r²SCAN+D3(BJ) run on C18H16S2 (P21/c), at 1.5 GPa (remark: without LO-TO splitting) finished: maximum zone-center phonon frequency (no LO-TO splitting) = 3213 cm⁻¹
PET-OMAD-S (machine-learned potential) run on PtTa6V2 (Immm) (remark: without LO-TO splitting) finished: maximum zone-center phonon frequency (no LO-TO splitting) = 234 cm⁻¹
PET-OMAD-S (machine-learned potential) run on CuIrNbRu (Pmmm) (remark: without LO-TO splitting) finished: maximum zone-center phonon frequency (no LO-TO splitting) = 216 cm⁻¹
SevenNet-0 (machine-learned potential) run on AlBaCoZn (R3m) (remark: without LO-TO splitting) finished: maximum zone-center phonon frequency (no LO-TO splitting) = 301 cm⁻¹
SevenNet-l3i5 (machine-learned potential) run on NbP6O12 (R-3) (remark: without LO-TO splitting) finished: maximum zone-center phonon frequency (no LO-TO splitting) = 887 cm⁻¹
rVV10 run on C6H8N2O2 (P21/c), under 6 GPa (remark: without LO-TO splitting) finished: maximum zone-center phonon frequency (no LO-TO splitting) = 3144 cm⁻¹
PET-OMat-S (machine-learned potential) run on Fe2Pt7 (P-62m) (remark: without LO-TO splitting) finished: maximum zone-center phonon frequency (no LO-TO splitting) = 224 cm⁻¹
LDA run on InIrMgZr (F-43m) (remark: without LO-TO splitting) finished: maximum zone-center phonon frequency (no LO-TO splitting) = 303 cm⁻¹
GGA-PBEsol run on calcium manganese oxide (Cmcm) (remark: without LO-TO splitting) finished: maximum zone-center phonon frequency (no LO-TO splitting) = 859 cm⁻¹
MACE-MPA-0 (machine-learned potential) run on B4CrW3 (Imm2) (remark: without LO-TO splitting) finished: maximum zone-center phonon frequency (no LO-TO splitting) = 630 cm⁻¹
rVV10 run on C5H5BrClN (Pca21), under 1 GPa (remark: without LO-TO splitting) finished: maximum zone-center phonon frequency (no LO-TO splitting) = 3158 cm⁻¹
BEEF-vdW run on Hg5PbSe6 (C2/m) (remark: without LO-TO splitting) finished: maximum zone-center phonon frequency (no LO-TO splitting) = 176 cm⁻¹
rVV10 run on C6H21GaN3P (Cc) (remark: without LO-TO splitting) finished: maximum zone-center phonon frequency (no LO-TO splitting) = 3057 cm⁻¹
CHGNet 0.3.0 (machine-learned potential) run on O6RhRuSr2 (R-3) (remark: without LO-TO splitting) finished: maximum zone-center phonon frequency (no LO-TO splitting) = 618 cm⁻¹
GGA-PBEsol run on BaPbO2 (P4/mmm) (remark: without LO-TO splitting) finished: maximum zone-center phonon frequency (no LO-TO splitting) = 271 cm⁻¹
optPBE-vdW run on Al2Bi3Ga (P3m1) (remark: without LO-TO splitting) finished: maximum zone-center phonon frequency (no LO-TO splitting) = 282 cm⁻¹